{"formula": "non-crystalline Si₀.₈₁Mg₀.₁₁Al₀.₀₈O₁.₈₅", "xc": "r²SCAN with HSE06's shift", "remark": "a learned potential made the glass", "theoretical Tauc optical gap [eV]": 6.985, "real part of the refractive index at 633 nm": 1.487}
{"formula": "amorphous Si19Ge10Se54Te17", "xc": "r²SCAN with HSE06's shift", "remark": "a learned potential made the glass; this method failed a lab check: Tauc gap, between like materials", "theoretical Tauc optical gap [eV]": 1.307}
{"formula": "non-crystalline Al₀.₅₉La₀.₂₃Ti₀.₁₈O₁.₅₉", "xc": "r²SCAN with HSE06's shift", "remark": "a learned potential made the glass", "theoretical Tauc optical gap [eV]": 4.760, "real part of the refractive index at 633 nm": 1.892}
{"formula": "non-crystalline In₀.₁Sb₀.₂₅Te₀.₄₉Se₀.₁₆", "xc": "r²SCAN with HSE06's shift", "remark": "a learned potential made the glass; this method failed a lab check: Tauc gap, between like materials", "theoretical Tauc optical gap [eV]": 0.773}
{"formula": "non-crystalline Si₀.₉₅Mg₀.₀₅O₁.₉₅", "xc": "r²SCAN with HSE06's shift", "remark": "a learned potential made the glass", "theoretical Tauc optical gap [eV]": 7.607, "real part of the refractive index at 633 nm": 1.469}
{"formula": "non-crystalline Ge₀.₂₆Sb₀.₃Se₀.₄₄", "xc": "r²SCAN with HSE06's shift", "remark": "a learned potential made the glass; this method failed a lab check: Tauc gap, between like materials", "theoretical Tauc optical gap [eV]": 0.528}
{"formula": "non-crystalline Si₀.₆₂B₀.₃₂Sr₀.₀₆O₁.₇₈", "xc": "r²SCAN with HSE06's shift", "remark": "a learned potential made the glass", "theoretical Tauc optical gap [eV]": 7.466, "real part of the refractive index at 633 nm": 1.485}
{"formula": "amorphous Al38Si36B26 oxide", "xc": "r²SCAN with HSE06's shift", "remark": "a learned potential made the glass", "theoretical Tauc optical gap [eV]": 6.736, "real part of the refractive index at 633 nm": 1.512}